Simulation summary

## Rb4PbP2 in #166
HISS results
remark: without LO-TO splitting
ω_max(Γ): 271 cm^-1